Relaxed structures from a DFT study of Cl substituting for Si at the coincidence interface of B20 CoSi(001) with Ru(0001)

They can include metastable forms and reference structures, such as a clean host or a free molecule. Learned potentials proposed many of the starting structures, and made any amorphous part.

A periodic cell (ClCo60Ru60Si59), relaxed in r2SCAN with the first 35 atoms held:
180
Lattice="8.7644 4.3822 0 -4.3822 8.7644 0 -0.4454 -0.5317 22.0139" pbc="T T T"
Ru 6.152 5.039 18.235
Ru -1.704 7.624 18.247
Ru 2.967 8.652 18.239
Ru 4.85 10.353 18.237
Ru 2.068 1.656 18.336
Ru 1.381 4.234 18.259
Ru 0.808 6.862 18.334
Ru 5.459 7.745 18.303
Ru 2.334 11.246 18.254
Ru 4.05 3.344 18.369
Ru -1.215 5.095 18.37
Ru 0.221 9.456 18.442
Ru -0.606 2.473 18.492
Ru -0.081 -0.174 18.567
Ru 3.491 5.972 18.563
Si 1.518 5.778 20.31
Si -2.846 5.906 20.283
Si 5.727 5.969 20.322
Co 2.265 7.986 20.345
Si 1.44 10.272 20.301
Co 2.367 3.61 20.377
Co -2.054 3.701 20.404
Co 6.685 3.731 20.366
Co -2.191 8.228 20.38
Si 1.256 1.531 20.461
Si 0.102 3.701 20.8
Si 4.454 8.05 20.829
Si 0.047 8.065 20.764
Si 4.497 3.641 21.019
Co -0.761 5.935 21.112
Si -4.341 8.024 21.062
Co 3.595 10.253 21.07
Co -0.853 1.538 21.203
Co 3.602 5.895 21.247
Co -0.76 10.262 21.161
Co 1.803 5.431 0.413
Co -2.591 5.487 0.396
Co 6.18 5.481 0.448
Co 1.806 9.825 0.391
Co 1.781 1.1 0.493
Si 2.693 3.299 0.505
Si -1.696 7.716 0.454
Si 2.661 7.681 0.486
Si 7.044 7.728 0.497
Si 2.689 12.073 0.464
Si -0.34 5.502 1.228
Si 4.043 9.876 1.229
Si -0.361 1.134 1.288
Co 4.939 3.248 1.335
Si 4.051 5.496 1.303
Co -3.853 7.637 1.324
Co 0.538 7.634 1.333
Si -0.325 9.865 1.253
Co 0.542 3.269 1.361
Co 4.927 7.652 1.363
Co -1.669 4.199 2.612
Co 2.72 4.182 2.62
Co 7.098 4.177 2.605
Si -2.539 6.325 2.641
Co -1.662 8.561 2.607
Co 2.716 8.566 2.599
Si 1.85 10.695 2.647
Si 1.843 1.945 2.68
Si 1.84 6.316 2.654
Si 6.224 6.326 2.675
Co -0.408 1.988 3.534
Co 3.991 1.982 3.518
Si 0.465 4.131 3.473
Si 4.861 4.121 3.476
Co -0.404 6.364 3.514
Co 3.979 6.365 3.531
Si -3.91 8.512 3.462
Si 0.475 8.504 3.463
Si 4.845 8.514 3.475
Co 3.98 10.754 3.512
Co 1.778 1.065 4.795
Si -1.736 3.3 4.849
Si 2.66 3.297 4.843
Co -2.608 5.448 4.79
Co 1.776 5.446 4.793
Co 6.166 5.444 4.804
Si -1.727 7.683 4.825
Si 2.655 7.679 4.841
Co 1.791 9.826 4.785
Si 2.659 12.071 4.85
Si -0.341 9.873 5.647
Si -0.353 1.117 5.674
Co 0.514 3.252 5.703
Co 4.906 3.254 5.713
Si -0.369 5.491 5.653
Si 4.031 5.484 5.669
Co -3.872 7.641 5.693
Co 0.523 7.612 5.699
Co 4.891 7.617 5.721
Si 4.018 9.88 5.656
Co 2.714 4.176 6.931
Co -1.656 8.556 6.922
Co -1.702 4.17 6.967
Co 7.088 4.189 6.988
Si -2.564 6.34 7.028
Co 2.715 8.546 6.968
Si 1.833 10.705 7.04
Si 1.871 1.951 7.073
Si 1.828 6.3 7.084
Si 6.199 6.285 7.088
Si 0.447 4.154 7.806
Si -3.913 8.512 7.817
Si 0.46 8.47 7.825
Si 4.81 8.502 7.838
Co 4.008 1.899 7.862
Co -0.393 1.979 7.907
Si 4.812 4.073 7.915
Co 3.969 6.325 7.927
Co -0.448 6.359 7.868
Co 3.935 10.771 7.884
Co 1.898 0.882 9.146
Co -2.67 5.449 9.101
Co 1.834 9.76 9.116
Si -1.799 3.275 9.232
Co 1.787 5.403 9.236
Co 6.199 5.378 9.272
Si 2.729 7.68 9.344
Si 2.687 12.021 9.544
Si -1.649 7.619 9.574
Cl 2.38 3.408 9.95
Co 0.604 7.474 9.943
Co -3.835 7.61 9.919
Si -0.208 1.054 10.01
Co 4.924 3.094 9.988
Co 0.271 3.375 10.001
Si -0.619 5.434 9.987
Co 4.913 7.664 10.026
Si -0.25 9.652 10.018
Si 4.065 5.557 10.096
Si 3.963 9.869 10.064
Ru -1.68 3.593 11.836
Ru -2.306 6.276 11.833
Ru 2.416 7.133 11.901
Ru -2.861 8.874 11.927
Ru 1.851 9.748 11.893
Ru 3.039 4.432 11.966
Ru 0.475 5.348 12.004
Ru 3.849 11.508 12.043
Ru 3.567 1.844 12.106
Ru 5.684 3.65 12.121
Ru 7.595 5.369 12.104
Ru 5.126 6.237 12.123
Ru -0.247 8.02 12.09
Ru 4.483 8.844 12.139
Ru 0.93 2.702 12.202
Ru -1.196 5.073 14.047
Ru 0.001 -0.153 14.121
Ru -0.636 2.476 14.131
Ru 4.076 3.359 14.139
Ru 3.468 5.972 14.116
Ru 0.87 6.843 14.112
Ru -1.811 7.7 14.085
Ru 2.871 8.568 14.072
Ru 0.275 9.486 14.105
Ru 4.948 10.38 14.114
Ru 2.31 11.198 14.12
Ru 2.052 1.553 14.211
Ru 1.472 4.215 14.175
Ru 5.578 7.706 14.187
Ru 6.125 5.091 14.263
Ru 5.606 3.573 16.224
Ru 0.326 5.389 16.206
Ru -2.253 6.21 16.195
Ru -0.218 8.007 16.185
Ru 4.449 8.872 16.168
Ru 1.812 9.716 16.212
Ru 3.861 11.55 16.195
Ru -1.018 0.999 16.283
Ru 3.617 1.861 16.253
Ru 0.915 2.725 16.269
Ru -1.667 3.612 16.268
Ru 3.018 4.514 16.283
Ru 4.987 6.254 16.262
Ru 2.409 7.106 16.268
Ru -2.843 8.832 16.269

A periodic cell (ClCo60Ru60Si59), relaxed in r2SCAN with the first 35 atoms held:
180
Lattice="8.7644 4.3822 0 -4.3822 8.7644 0 -0.4454 -0.5317 22.0139" pbc="T T T"
Ru 6.152 5.039 18.235
Ru -1.704 7.624 18.247
Ru 2.967 8.652 18.239
Ru 4.85 10.353 18.237
Ru 2.068 1.656 18.336
Ru 1.381 4.234 18.259
Ru 0.808 6.862 18.334
Ru 5.459 7.745 18.303
Ru 2.334 11.246 18.254
Ru 4.05 3.344 18.369
Ru -1.215 5.095 18.37
Ru 0.221 9.456 18.442
Ru -0.606 2.473 18.492
Ru -0.081 -0.174 18.567
Ru 3.491 5.972 18.563
Si 1.518 5.778 20.31
Si -2.846 5.906 20.283
Si 5.727 5.969 20.322
Co 2.265 7.986 20.345
Si 1.44 10.272 20.301
Co 2.367 3.61 20.377
Co -2.054 3.701 20.404
Co 6.685 3.731 20.366
Co -2.191 8.228 20.38
Si 1.256 1.531 20.461
Si 0.102 3.701 20.8
Si 4.454 8.05 20.829
Si 0.047 8.065 20.764
Si 4.497 3.641 21.019
Co -0.761 5.935 21.112
Si -4.341 8.024 21.062
Co 3.595 10.253 21.07
Co -0.853 1.538 21.203
Co 3.602 5.895 21.247
Co -0.76 10.262 21.161
Co 1.818 5.432 0.414
Co -2.574 5.49 0.394
Co 6.195 5.481 0.446
Co 1.821 9.828 0.389
Co 1.798 1.101 0.493
Si 2.709 3.303 0.506
Si -1.68 7.72 0.455
Si 2.679 7.685 0.487
Si 7.062 7.732 0.498
Si 2.705 12.077 0.464
Si -0.318 5.506 1.228
Si 4.065 9.88 1.227
Si -0.34 1.137 1.288
Co 4.958 3.249 1.338
Si 4.073 5.499 1.302
Co -3.833 7.641 1.325
Co 0.558 7.636 1.334
Si -0.305 9.87 1.252
Co 0.564 3.27 1.365
Co 4.95 7.654 1.362
Co -1.633 4.202 2.611
Co 2.754 4.183 2.624
Co 7.133 4.178 2.608
Si -2.503 6.332 2.639
Co -1.63 8.564 2.608
Co 2.749 8.569 2.596
Si 1.884 10.701 2.644
Si 1.878 1.949 2.681
Si 1.871 6.318 2.653
Si 6.258 6.33 2.671
Co -0.367 1.993 3.532
Co 4.024 1.988 3.521
Si 0.506 4.137 3.478
Si 4.9 4.122 3.479
Co -0.368 6.367 3.512
Co 4.019 6.362 3.526
Si -3.871 8.515 3.466
Si 0.509 8.511 3.458
Si 4.886 8.52 3.471
Co 4.02 10.757 3.507
Co 1.831 1.065 4.798
Si -1.68 3.31 4.848
Co 1.838 5.445 4.796
Co 6.219 5.447 4.796
Co -2.551 5.455 4.785
Si -1.675 7.692 4.839
Si 2.705 7.686 4.82
Co 1.825 9.838 4.776
Si 2.707 12.069 4.849
Si 2.713 3.304 4.858
Si -0.307 5.497 5.65
Si 4.079 9.889 5.647
Si -0.304 1.121 5.666
Co 4.954 3.245 5.717
Co 0.572 3.257 5.715
Si 4.091 5.485 5.67
Co -3.818 7.643 5.708
Co 0.572 7.632 5.68
Co 4.958 7.628 5.699
Si -0.298 9.878 5.657
Co 2.768 8.567 6.894
Co -1.627 4.174 6.971
Co 2.788 4.164 6.989
Co 7.163 4.18 6.977
Si -2.507 6.33 7.028
Si 1.931 6.322 7.046
Co -1.609 8.572 6.967
Si 1.902 1.942 7.061
Si 6.281 6.298 7.071
Si 1.896 10.701 7.062
Si 0.541 4.172 7.819
Co -0.36 6.359 7.834
Si -3.859 8.528 7.841
Si 0.545 8.498 7.803
Si 4.843 8.486 7.839
Co -0.325 1.988 7.901
Co 4.02 1.957 7.912
Si 4.94 4.083 7.874
Co 4.104 6.291 7.883
Co 4.001 10.764 7.905
Co -2.579 5.425 9.096
Co 1.935 1.028 9.206
Co 1.916 5.393 9.214
Co 1.891 9.788 9.163
Si -1.655 3.27 9.262
Co 6.328 5.35 9.251
Si -1.615 7.65 9.366
Si 2.71 3.235 9.47
Si 2.764 11.994 9.605
Cl 2.636 7.468 9.793
Co 0.541 7.504 9.95
Co -3.727 7.648 9.923
Si -0.15 1.095 10.048
Co 4.918 3.1 10.006
Co 0.501 3.382 9.983
Si 4.218 5.33 10.013
Si -0.523 5.431 9.957
Co 5.064 7.598 9.989
Si -0.215 9.67 10.037
Si 4.117 9.929 10.079
Ru -1.715 3.604 11.817
Ru 2.964 4.439 11.789
Ru -2.32 6.271 11.852
Ru 0.436 5.358 12.033
Ru -2.893 8.859 11.996
Ru 1.818 9.769 11.953
Ru 3.821 11.525 12.035
Ru 3.486 1.879 12.053
Ru 0.944 2.655 12.144
Ru 5.656 3.66 12.142
Ru 7.556 5.374 12.095
Ru 5.05 6.242 12.104
Ru 2.369 7.136 12.079
Ru -0.311 8.03 12.095
Ru 4.458 8.83 12.12
Ru -1.218 5.069 14.046
Ru -0.026 -0.149 14.126
Ru -0.644 2.478 14.11
Ru 4.039 3.359 14.124
Ru 3.45 5.947 14.135
Ru 0.817 6.848 14.131
Ru -1.832 7.697 14.108
Ru 2.859 8.589 14.111
Ru 0.241 9.497 14.089
Ru 4.936 10.37 14.103
Ru 2.294 11.204 14.129
Ru 2.031 1.559 14.217
Ru 1.459 4.191 14.153
Ru 5.56 7.696 14.177
Ru 6.095 5.105 14.261
Ru 3.605 1.862 16.246
Ru 5.589 3.578 16.222
Ru 0.316 5.378 16.204
Ru -2.262 6.206 16.199
Ru -0.234 8.015 16.193
Ru 4.448 8.871 16.169
Ru 1.792 9.719 16.217
Ru 3.852 11.546 16.192
Ru 0.902 2.728 16.269
Ru -1.679 3.608 16.266
Ru 3 4.505 16.273
Ru 7.731 5.384 16.277
Ru 4.976 6.253 16.265
Ru 2.4 7.101 16.27
Ru -2.859 8.833 16.276

A periodic cell (ClCo60Ru60Si59), relaxed in r2SCAN with the first 35 atoms held:
180
Lattice="8.7644 4.3822 0 -4.3822 8.7644 0 -0.4454 -0.5317 22.0139" pbc="T T T"
Ru 6.152 5.039 18.235
Ru -1.704 7.624 18.247
Ru 2.967 8.652 18.239
Ru 4.85 10.353 18.237
Ru 2.068 1.656 18.336
Ru 1.381 4.234 18.259
Ru 0.808 6.862 18.334
Ru 5.459 7.745 18.303
Ru 2.334 11.246 18.254
Ru 4.05 3.344 18.369
Ru -1.215 5.095 18.37
Ru 0.221 9.456 18.442
Ru -0.606 2.473 18.492
Ru -0.081 -0.174 18.567
Ru 3.491 5.972 18.563
Si 1.518 5.778 20.31
Si -2.846 5.906 20.283
Si 5.727 5.969 20.322
Co 2.265 7.986 20.345
Si 1.44 10.272 20.301
Co 2.367 3.61 20.377
Co -2.054 3.701 20.404
Co 6.685 3.731 20.366
Co -2.191 8.228 20.38
Si 1.256 1.531 20.461
Si 0.102 3.701 20.8
Si 4.454 8.05 20.829
Si 0.047 8.065 20.764
Si 4.497 3.641 21.019
Co -0.761 5.935 21.112
Si -4.341 8.024 21.062
Co 3.595 10.253 21.07
Co -0.853 1.538 21.203
Co 3.602 5.895 21.247
Co -0.76 10.262 21.161
Co 1.814 5.439 0.413
Co -2.58 5.497 0.394
Co 6.189 5.487 0.446
Co 1.817 9.835 0.39
Co 1.793 1.108 0.492
Si 2.705 3.309 0.504
Si -1.685 7.726 0.453
Si 2.675 7.692 0.485
Si 7.057 7.737 0.496
Si 2.7 12.084 0.464
Si -0.324 5.518 1.227
Si 4.058 9.892 1.227
Si -0.346 1.147 1.287
Co 4.952 3.261 1.336
Si 4.067 5.51 1.302
Co -3.841 7.653 1.324
Co 0.552 7.651 1.33
Si -0.311 9.881 1.252
Co 0.557 3.283 1.36
Co 4.942 7.667 1.359
Co -1.644 4.219 2.605
Co 2.743 4.201 2.618
Co 7.12 4.195 2.606
Si -2.513 6.349 2.634
Si 1.862 6.337 2.648
Co -1.64 8.58 2.605
Co 2.736 8.587 2.594
Si 1.872 10.717 2.645
Si 1.867 1.966 2.676
Si 6.246 6.345 2.669
Co -0.379 2.009 3.525
Co 4.013 2.011 3.517
Si 4.888 4.147 3.476
Si 0.493 4.157 3.47
Co -0.377 6.393 3.506
Co 4.003 6.386 3.523
Si -3.883 8.534 3.464
Si 0.499 8.536 3.458
Si 4.872 8.541 3.464
Co 4.005 10.781 3.507
Co 1.813 1.091 4.791
Si -1.7 3.329 4.828
Co -2.58 5.486 4.775
Co 1.82 5.473 4.789
Co 6.201 5.475 4.799
Si -1.693 7.715 4.834
Si 2.689 7.716 4.826
Co 1.818 9.863 4.785
Si 2.693 12.103 4.849
Si 2.697 3.332 4.852
Si -0.325 5.533 5.638
Si -0.317 9.914 5.65
Si 4.061 9.92 5.649
Si -0.318 1.15 5.67
Co 0.561 3.282 5.699
Co 4.931 3.29 5.717
Si 4.072 5.517 5.664
Co -3.833 7.67 5.706
Co 0.555 7.664 5.689
Co 4.931 7.656 5.688
Co -1.645 4.217 6.891
Co -1.626 8.602 6.948
Co 2.745 8.602 6.944
Co 2.761 4.205 6.989
Co 7.14 4.222 6.979
Si 1.876 6.347 7.031
Si -2.519 6.361 7.05
Si 1.886 10.765 7.032
Si 1.874 1.962 7.059
Si 6.288 6.357 7.106
Si 0.468 4.173 7.81
Si 0.502 8.548 7.807
Si 4.864 8.542 7.789
Si -3.867 8.552 7.837
Co -0.312 1.982 7.897
Co 3.997 2 7.895
Si 4.912 4.141 7.891
Co -0.398 6.427 7.854
Co 4.037 6.364 7.865
Co 4 10.799 7.895
Co 1.858 5.461 9.129
Co 1.858 9.866 9.105
Co 1.935 1.022 9.207
Co -2.595 5.422 9.158
Si 2.718 7.73 9.212
Co 6.254 5.348 9.307
Si 2.687 3.296 9.387
Si -1.6 7.674 9.575
Si 2.714 12.036 9.662
Cl -1.866 3.447 9.849
Si -0.365 5.586 9.927
Co -3.76 7.618 9.913
Co 0.666 7.62 9.929
Si -0.146 1.055 10.031
Co 4.84 3.172 10.015
Co 0.576 3.399 9.964
Si 4.031 5.497 10.017
Co 4.758 7.672 9.993
Si -0.219 9.728 10.019
Si 3.979 9.898 10.077
Ru 2.946 4.393 11.788
Ru -2.285 6.233 11.845
Ru 2.442 7.118 11.863
Ru 1.811 9.726 11.87
Ru 0.422 5.306 12.045
Ru -2.89 8.839 11.982
Ru 3.827 11.501 12.033
Ru 3.495 1.859 12.058
Ru 0.936 2.626 12.141
Ru 5.669 3.639 12.133
Ru 7.576 5.372 12.106
Ru 5.055 6.222 12.12
Ru -0.273 7.985 12.078
Ru -1.714 3.584 12.151
Ru 4.456 8.822 12.151
Ru -0.018 -0.171 14.131
Ru 4.044 3.348 14.117
Ru -1.194 5.087 14.11
Ru 3.433 5.94 14.102
Ru 0.868 6.828 14.097
Ru -1.823 7.686 14.104
Ru 2.851 8.554 14.069
Ru 0.252 9.478 14.078
Ru 4.939 10.367 14.116
Ru 2.3 11.179 14.116
Ru 2.031 1.546 14.216
Ru -0.602 2.437 14.166
Ru 1.465 4.17 14.159
Ru 5.535 7.687 14.2
Ru 6.111 5.078 14.255
Ru 3.611 1.851 16.241
Ru 5.594 3.566 16.222
Ru 0.337 5.378 16.212
Ru -2.265 6.207 16.204
Ru -0.223 7.998 16.174
Ru 4.435 8.868 16.171
Ru 1.798 9.706 16.207
Ru 3.853 11.537 16.197
Ru 0.915 2.717 16.281
Ru -1.673 3.597 16.284
Ru 3 4.5 16.272
Ru 7.737 5.366 16.285
Ru 4.971 6.24 16.26
Ru 2.406 7.099 16.256
Ru -2.852 8.826 16.277

A periodic cell (ClCo60Ru60Si59), relaxed in r2SCAN with the first 35 atoms held:
180
Lattice="8.7644 4.3822 0 -4.3822 8.7644 0 -0.4454 -0.5317 22.0139" pbc="T T T"
Ru 6.152 5.039 18.235
Ru -1.704 7.624 18.247
Ru 2.967 8.652 18.239
Ru 4.85 10.353 18.237
Ru 2.068 1.656 18.336
Ru 1.381 4.234 18.259
Ru 0.808 6.862 18.334
Ru 5.459 7.745 18.303
Ru 2.334 11.246 18.254
Ru 4.05 3.344 18.369
Ru -1.215 5.095 18.37
Ru 0.221 9.456 18.442
Ru -0.606 2.473 18.492
Ru -0.081 -0.174 18.567
Ru 3.491 5.972 18.563
Si 1.518 5.778 20.31
Si -2.846 5.906 20.283
Si 5.727 5.969 20.322
Co 2.265 7.986 20.345
Si 1.44 10.272 20.301
Co 2.367 3.61 20.377
Co -2.054 3.701 20.404
Co 6.685 3.731 20.366
Co -2.191 8.228 20.38
Si 1.256 1.531 20.461
Si 0.102 3.701 20.8
Si 4.454 8.05 20.829
Si 0.047 8.065 20.764
Si 4.497 3.641 21.019
Co -0.761 5.935 21.112
Si -4.341 8.024 21.062
Co 3.595 10.253 21.07
Co -0.853 1.538 21.203
Co 3.602 5.895 21.247
Co -0.76 10.262 21.161
Co 1.8 5.431 0.414
Co -2.594 5.487 0.396
Co 6.177 5.479 0.449
Co 1.802 9.825 0.392
Co 1.779 1.1 0.493
Si 2.69 3.299 0.505
Si -1.699 7.714 0.454
Si 2.658 7.68 0.486
Si 7.04 7.726 0.497
Si 2.686 12.072 0.464
Si -0.343 5.5 1.229
Si 4.039 9.874 1.23
Si -0.365 1.131 1.288
Co 4.935 3.246 1.337
Si 4.048 5.495 1.304
Co -3.857 7.636 1.323
Co 0.534 7.633 1.334
Si -0.329 9.864 1.253
Co 0.539 3.268 1.361
Co 4.923 7.651 1.363
Co -1.674 4.198 2.611
Co 2.715 4.181 2.621
Co 7.091 4.174 2.606
Si -2.543 6.323 2.642
Co -1.666 8.559 2.606
Co 2.709 8.565 2.6
Si 1.843 10.693 2.65
Si 1.839 1.944 2.679
Si 1.834 6.314 2.657
Si 6.216 6.324 2.675
Co -0.414 1.986 3.53
Co 3.983 1.982 3.523
Si 0.46 4.131 3.473
Si 4.854 4.118 3.478
Co -0.407 6.362 3.514
Co 3.972 6.362 3.534
Si -3.915 8.507 3.459
Si 0.47 8.504 3.464
Si 4.84 8.513 3.475
Co 3.974 10.75 3.513
Co 1.779 1.057 4.788
Si -1.742 3.299 4.848
Si 2.657 3.3 4.85
Co -2.611 5.446 4.791
Co 1.779 5.442 4.8
Co 6.155 5.439 4.804
Si -1.729 7.677 4.828
Si 2.649 7.68 4.843
Co 1.783 9.826 4.793
Si 2.649 12.065 4.852
Si -0.369 1.108 5.653
Co 4.887 3.248 5.723
Co 0.512 3.259 5.697
Si -0.372 5.489 5.652
Si 4.014 5.482 5.672
Co -3.876 7.628 5.688
Co 0.517 7.615 5.699
Co 4.886 7.62 5.717
Si -0.351 9.867 5.652
Si 4.016 9.875 5.658
Co -1.657 8.545 6.939
Si 1.837 1.919 7.022
Co -1.704 4.172 6.968
Co 2.705 4.159 6.993
Co 7.082 4.178 6.995
Si -2.568 6.327 7.044
Co 2.702 8.555 6.969
Si 1.828 10.707 7.046
Si 1.814 6.302 7.075
Si 6.191 6.283 7.084
Co -0.402 1.975 7.823
Si 0.455 4.126 7.812
Si -3.926 8.505 7.786
Si 0.459 8.466 7.835
Si 4.812 8.5 7.84
Co 3.947 1.932 7.903
Si 4.816 4.077 7.891
Co -0.439 6.338 7.876
Co 3.939 6.348 7.89
Co 3.943 10.754 7.893
Co 1.918 0.948 9.126
Co -2.646 5.42 9.135
Co 1.811 9.784 9.126
Si -1.781 3.217 9.232
Co 6.072 5.341 9.218
Co 1.781 5.369 9.203
Si 2.709 7.682 9.332
Si 2.647 3.256 9.426
Si -1.635 7.58 9.521
Si 2.64 12.012 9.541
Co 0.438 3.27 9.947
Co -3.806 7.619 9.902
Co 4.795 3.107 10.03
Si -0.552 5.36 9.966
Si 3.986 5.496 10.04
Co 0.595 7.477 9.954
Co 4.884 7.632 10.005
Si -0.254 9.646 10.043
Si 3.963 9.882 10.065
Cl 0.162 1.131 10.311
Ru -1.68 3.62 11.72
Ru 2.996 4.42 11.85
Ru -2.283 6.276 11.875
Ru 2.431 7.135 11.889
Ru 1.854 9.759 11.896
Ru 0.486 5.371 12.009
Ru -2.813 8.849 12.042
Ru 3.832 11.533 12.031
Ru 3.531 1.884 12.069
Ru 5.696 3.663 12.11
Ru 5.115 6.234 12.093
Ru -0.254 8.031 12.098
Ru 4.491 8.852 12.121
Ru 0.963 2.733 12.23
Ru 7.582 5.394 12.173
Ru 4.064 3.367 14.125
Ru -1.193 5.073 14.053
Ru 3.471 5.967 14.098
Ru 0.873 6.851 14.108
Ru -1.796 7.692 14.116
Ru 2.875 8.571 14.055
Ru 0.272 9.507 14.1
Ru 4.952 10.384 14.108
Ru 2.308 11.202 14.116
Ru 0.002 -0.153 14.151
Ru 2.062 1.555 14.216
Ru -0.638 2.487 14.163
Ru 1.477 4.224 14.174
Ru 6.119 5.102 14.241
Ru 5.589 7.711 14.17
Ru 3.62 1.866 16.25
Ru 5.603 3.578 16.218
Ru 0.329 5.39 16.207
Ru -2.252 6.206 16.205
Ru -0.206 8.012 16.189
Ru 4.451 8.871 16.161
Ru 1.816 9.718 16.212
Ru 3.857 11.546 16.197
Ru -1.023 1.002 16.288
Ru 0.918 2.731 16.278
Ru -1.67 3.617 16.27
Ru 3.019 4.518 16.278
Ru 4.988 6.258 16.258
Ru 2.416 7.108 16.256
Ru -2.839 8.835 16.28

A periodic cell (ClCo60Ru60Si59), relaxed in r2SCAN with the first 35 atoms held:
180
Lattice="8.7644 4.3822 0 -4.3822 8.7644 0 -0.4454 -0.5317 22.0139" pbc="T T T"
Ru 6.152 5.039 18.235
Ru -1.704 7.624 18.247
Ru 2.967 8.652 18.239
Ru 4.85 10.353 18.237
Ru 2.068 1.656 18.336
Ru 1.381 4.234 18.259
Ru 0.808 6.862 18.334
Ru 5.459 7.745 18.303
Ru 2.334 11.246 18.254
Ru 4.05 3.344 18.369
Ru -1.215 5.095 18.37
Ru 0.221 9.456 18.442
Ru -0.606 2.473 18.492
Ru -0.081 -0.174 18.567
Ru 3.491 5.972 18.563
Si 1.518 5.778 20.31
Si -2.846 5.906 20.283
Si 5.727 5.969 20.322
Co 2.265 7.986 20.345
Si 1.44 10.272 20.301
Co 2.367 3.61 20.377
Co -2.054 3.701 20.404
Co 6.685 3.731 20.366
Co -2.191 8.228 20.38
Si 1.256 1.531 20.461
Si 0.102 3.701 20.8
Si 4.454 8.05 20.829
Si 0.047 8.065 20.764
Si 4.497 3.641 21.019
Co -0.761 5.935 21.112
Si -4.341 8.024 21.062
Co 3.595 10.253 21.07
Co -0.853 1.538 21.203
Co 3.602 5.895 21.247
Co -0.76 10.262 21.161
Co 1.829 5.442 0.415
Co -2.564 5.5 0.396
Co 6.205 5.489 0.446
Co 1.834 9.838 0.39
Co 1.809 1.111 0.492
Si 2.721 3.314 0.505
Si -1.691 3.361 0.499
Si -1.669 7.731 0.455
Si 2.694 7.698 0.489
Si 2.717 12.089 0.466
Si -0.304 5.524 1.228
Si 4.08 9.898 1.228
Si -0.326 1.153 1.287
Co 4.973 3.267 1.339
Si 4.088 5.518 1.303
Co -3.821 7.657 1.328
Co 0.573 7.656 1.333
Si -0.29 9.886 1.251
Co 0.576 3.287 1.362
Co 4.963 7.673 1.365
Co -1.614 4.226 2.612
Co 2.776 4.208 2.619
Co 7.152 4.202 2.61
Si 1.896 6.347 2.65
Si -2.483 6.355 2.64
Co -1.609 8.586 2.607
Co 2.773 8.595 2.599
Si 1.907 10.725 2.645
Si 1.898 1.972 2.674
Si 6.279 6.355 2.671
Co -0.347 2.019 3.526
Co 4.051 2.018 3.51
Si 0.531 4.168 3.467
Si 4.926 4.158 3.476
Co -0.343 6.4 3.506
Co 4.044 6.402 3.527
Si -3.847 8.543 3.467
Si 0.538 8.548 3.456
Si 4.914 8.554 3.477
Co 4.044 10.787 3.513
Co 1.862 1.099 4.791
Si 2.748 3.341 4.842
Co -2.52 5.489 4.796
Co 1.873 5.486 4.79
Co 6.248 5.487 4.802
Si -1.646 7.726 4.836
Si 2.75 7.737 4.835
Co 1.873 9.875 4.789
Si -1.651 3.345 4.854
Si 2.743 12.113 4.854
Si -0.275 5.54 5.632
Si -0.264 9.93 5.642
Si -0.272 1.153 5.664
Co 0.602 3.28 5.678
Co 4.988 3.301 5.715
Si 4.124 5.535 5.665
Co -3.781 7.683 5.721
Co 0.615 7.691 5.671
Co 4.992 7.673 5.731
Si 4.116 9.936 5.662
Si 1.938 1.98 7.043
Co -1.56 4.222 6.999
Co 2.839 4.205 6.973
Co 7.195 4.241 6.986
Si 1.969 6.383 7.005
Co -1.578 8.623 6.954
Co 2.833 8.619 6.966
Si 1.945 10.777 7.047
Si -2.453 6.376 7.054
Si 6.319 6.351 7.1
Si 0.609 4.166 7.736
Co -0.293 6.441 7.783
Si 0.587 8.587 7.763
Co -0.286 2.025 7.918
Co 4.067 2.011 7.891
Si 4.974 4.153 7.89
Co 4.092 6.397 7.897
Si -3.822 8.573 7.86
Si 4.946 8.56 7.855
Co 4.042 10.829 7.908
Co -2.525 5.467 9.129
Co 1.963 5.487 9.1
Co 1.943 9.844 9.13
Co 1.962 1.105 9.207
Si -1.62 3.297 9.314
Co 6.319 5.409 9.291
Si -1.568 7.759 9.308
Si 2.759 3.301 9.392
Si 2.876 7.775 9.372
Si 2.793 12.053 9.676
Co 0.716 7.642 9.842
Co -3.676 7.662 9.94
Co 4.919 3.177 10.002
Co 0.59 3.437 9.968
Si 4.129 5.513 10.026
Cl 0.033 5.614 10.013
Co 5.038 7.665 10.014
Si -0.163 9.729 10.025
Si -0.116 1.15 10.065
Si 4.145 9.925 10.068
Ru 2.928 4.399 11.733
Ru -1.753 3.591 11.846
Ru 2.329 7.095 11.942
Ru 1.797 9.702 11.894
Ru 3.456 1.857 12.033
Ru -2.377 6.243 11.969
Ru -2.91 8.832 12.013
Ru 3.806 11.498 12.027
Ru 0.917 2.61 12.144
Ru 5.634 3.635 12.146
Ru 7.544 5.346 12.085
Ru 5.058 6.207 12.109
Ru -0.279 7.971 12.07
Ru 4.414 8.798 12.127
Ru 0.335 5.284 12.188
Ru -0.041 -0.167 14.126
Ru -0.661 2.455 14.118
Ru 4.018 3.345 14.111
Ru -1.278 5.044 14.112
Ru 3.422 5.934 14.114
Ru 0.836 6.838 14.128
Ru -1.833 7.682 14.11
Ru 2.829 8.544 14.076
Ru 0.229 9.475 14.068
Ru 4.912 10.355 14.111
Ru 2.28 11.171 14.115
Ru 2.019 1.543 14.22
Ru 1.462 4.152 14.168
Ru 5.537 7.676 14.184
Ru 6.089 5.078 14.26
Ru 3.602 1.852 16.242
Ru 5.583 3.562 16.219
Ru 0.309 5.37 16.21
Ru -2.28 6.205 16.214
Ru -0.238 8.004 16.182
Ru 4.428 8.86 16.169
Ru 1.785 9.703 16.208
Ru 3.837 11.534 16.189
Ru 0.896 2.718 16.275
Ru -1.691 3.589 16.277
Ru 2.998 4.496 16.274
Ru 7.725 5.373 16.279
Ru 4.965 6.242 16.264
Ru 2.397 7.093 16.266
Ru -2.864 8.823 16.277
